DFT results

Within a search for surface states (r2SCAN+rVV10), PbI2 (space group Cccm, no. 66) (remark: may differ on a face or cut of like energy) is found to have a computed extent of unoccupied surface states into the band gap of 0.00 eV, a computed intrusion of filled surface bands into the bulk gap of 0.00 eV and a computed part of the energy gap Eg taken up by surface states of 0.00 eV. InGaAl2Te6 (space group P1, no. 1) was studied in a search for surface states (r2SCAN), where its computed extent of unoccupied surface states into the band gap equals 0.13 eV, its computed intrusion of filled surface bands into the bulk gap equals 0.01 eV and its computed part of the energy gap Eg taken up by surface states equals 0.14 eV. Within a search for surface states (r2SCAN), TlSe-type TlInS2 (space group I4/mcm) is found to have a computed extent of unoccupied surface states into the band gap of 0.00 eV, a computed intrusion of filled surface bands into the bulk gap of 0.00 eV and a computed part of the energy gap Eg taken up by surface states of 0.00 eV. InAlO3 (space group Pna21) was studied in a search for surface states (r2SCAN) (remark: may differ on a face or cut of like energy; a learned potential puts a cut that couldn't be used 0.26 J/m² lower), where its computed extent of unoccupied surface states into the band gap equals 0.58 eV, its computed intrusion of filled surface bands into the bulk gap equals 0.64 eV and its computed part of the energy gap Eg taken up by surface states equals 1.22 eV. Within a search for surface states (r2SCAN), Mg4InPTe4 (space group P21, no. 4) (remark: may differ on a face or cut of like energy) is found to have a computed extent of unoccupied surface states into the band gap of 0.00 eV, a computed intrusion of filled surface bands into the bulk gap of 0.15 eV and a computed part of the energy gap Eg taken up by surface states of 0.15 eV. In3PS3 (space group Pmn21, no. 31) was studied in a search for surface states (r2SCAN+rVV10) (remark: may differ on a face or cut of like energy), where its computed extent of unoccupied surface states into the band gap equals 0.00 eV, its computed intrusion of filled surface bands into the bulk gap equals 0.00 eV and its computed part of the energy gap Eg taken up by surface states equals 0.00 eV. Cu2CdGeSeS3 (space group Cm) was studied in a search for surface states (r2SCAN) (remark: may differ on a face or cut of like energy; a learned potential puts a cut that couldn't be used 0.15 J/m² lower), where its computed extent of unoccupied surface states into the band gap equals 0.00 eV, its computed intrusion of filled surface bands into the bulk gap equals 0.02 eV and its computed part of the energy gap Eg taken up by surface states equals 0.02 eV. Within a search for surface states (r2SCAN), ZnInGaP4H4 (space group Pc, no. 7) is found to have a computed extent of unoccupied surface states into the band gap of 0.18 eV, a computed intrusion of filled surface bands into the bulk gap of 0.16 eV and a computed part of the energy gap Eg taken up by surface states of 0.34 eV.